compound	space group	case	theory	nuclear quadrupole coupling constant (NQCC) of gallium-69 [MHz]	spin-up minus spin-down electron count in the atom's Voronoi cell [electrons]
gallium nitride (GaN)	-	defect pair of Mg substituting for Ga and Mn substituting for Ga, charge +1, spin 1, about Cs symmetry, nucleus: Ga with 4 N at 1.93 to 2.02 Å, 3.2 Å from the atom with the most spin, mean of 2 alike	r2SCAN on HSE06 geometries	25.8	0.011
beta-Ga2O3	C2/m	Be on Ga's site next to Mg on Ga's site, charge -1, spin 1/2, on the Ga site with 4 O at a mean 1.84 Å and the Ga site with 6 O at a mean 2.00 Å, about C1 symmetry, nucleus: Ga with 4 O at 1.81 to 1.91 Å, 1.91 Å from the atom with the most spin	r2SCAN on HSE06 geometries	26.3	-0.008